Compound & Space group & Theory & Calculated E_gap [eV] \\
\hline
Zn15MoO16 & Cm & DFT (r2SCAN) & 0.00 \\